Simulation summary

PBEsol gives a (001)-oriented surface of Ca3RhSn3 [No. 12] (14.2-Å-thick slab) a surface energy per unit area of 0.8 J/m².
HSE12s gives a (101)-oriented surface of Sn4SbAs2 [No. 121] (5.2-Å-thick slab) (remark: doubtful: it includes the strain energy of another functional's geometry) a surface energy per unit area of 0.5 J/m².
r2SCAN predicts that a (001)-oriented surface of NaAlSe2 [No. 12] (16.9-Å-thick slab) has a surface energy per unit area of 0.5 J/m².
HSE06 gives a (001)-oriented surface of Ti3V [No. 63] (8.5-Å-thick slab) (remark: doubtful: it includes the strain energy of another functional's geometry) a surface energy per unit area of 2.1 J/m².
r2SCAN+SOC predicts that a (001)-oriented surface of RbCuTe3 [No. 15] (11.5-Å-thick slab) has a surface energy per unit area of 0.2 J/m².
PBEsol+D3(BJ) gives a (10-10)-oriented surface of Cs3Cl2Br [No. 164] (8.6-Å-thick slab) (remark: doubtful: it includes the strain energy of another functional's geometry) a surface energy per unit area of 0.4 J/m².
PBEsol gives a (101)-oriented surface of Ti5AlSb2 [No. 140] (4.6-Å-thick slab) a surface energy per unit area of 1.7 J/m².
EAM (force field) gives the (10-10) surface of Zr2Co3Al [P63/mmc] (4.4 Å film) a surface energy per unit area of 2.2 J/m².
HSE06 predicts that a (100)-oriented surface of RaBe2P2 [No. 139] (11.3-Å-thick slab) has a surface energy per unit area of 0.8 J/m².
SevenNet-l3i5 (machine-learned potential) predicts that a (001)-oriented surface of Ni2HfSi [No. 51] (12.1-Å-thick slab) has a surface energy per unit area of 2.2 J/m².
As measured, Cr (bcc, Im-3m) has a mean surface energy of 2.2 J/m². ADP (force field) gives a (311)-oriented surface of bcc chromium metal (8.9-Å-thick slab) a surface energy per unit area of 2.3 J/m².
In the lab, V (bcc, Im-3m) shows a mean surface energy of 2.5 J/m². r2SCAN+D3(BJ)-ATM gives a (001)-oriented surface of vanadium [No. 223] (11.2-Å-thick slab) a surface energy per unit area of 3.2 J/m².
PET-OMat-S (machine-learned potential) predicts that a (110)-oriented surface of RhPtGe [No. 216] (4.1-Å-thick slab) has a surface energy per unit area of 1.5 J/m².
PBEsol gives a (100)-oriented surface of HfZrNb2Si2 [No. 107] (5.7-Å-thick slab) a surface energy per unit area of 2.6 J/m².
optB88-vdW gives a (0001)-oriented surface of Pt2AuTe3 [No. 164] (5.1-Å-thick slab) (remark: doubtful: it includes the strain energy of another functional's geometry) a surface energy per unit area of 0.4 J/m².
r2SCAN+SOC predicts that the (001) surface of TaNb6Mo2 [C2/m] (9.2 Å film) (remark: doubtful: it includes the strain energy of another functional's geometry) has a surface energy per unit area of 2.5 J/m².
HSEsol predicts that the (100) surface of LaAg2Al2 [P4/nmm] (13.2 Å film) (remark: doubtful: it includes the strain energy of another functional's geometry) has a surface energy per unit area of 1.3 J/m².
vdW-DF-cx gives a (100)-oriented surface of ZrCoSi [No. 62] (12.8-Å-thick slab) (remark: doubtful: it includes the strain energy of another functional's geometry) a surface energy per unit area of 2.8 J/m².
PET-OMat-S (machine-learned potential) gives a (110)-oriented surface of HfTa4Ir5 [No. 123] (6.1-Å-thick slab) a surface energy per unit area of 2.5 J/m².
MACE-MPA-0 (machine-learned potential) predicts that the (001) surface of Ta2Mo3 [P4/mmm] (8.0 Å film) has a surface energy per unit area of 3.7 J/m².
HSE06 predicts that the (101) surface of Ba2Cu3BiO6 [P4/mmm] (3.7 Å film) (remark: doubtful: it includes the strain energy of another functional's geometry) has a surface energy per unit area of 0.8 J/m².
SOGGA gives the (001) surface of rock-salt ScAs [Fm-3m] (8.1 Å film) a surface energy per unit area of 0.8 J/m².
r2SCAN predicts that the (100) surface of CuBiO3 [Pnma] (6.6 Å film) (remark: doubtful: it includes the strain energy of another functional's geometry) has a surface energy per unit area of 0.4 J/m².
LDA predicts that a (100)-oriented surface of Rb4IrO4 [No. 87] (12.2-Å-thick slab) (remark: not the ground state; doubtful: it includes the strain energy of another functional's geometry) has a surface energy per unit area of 0.7 J/m².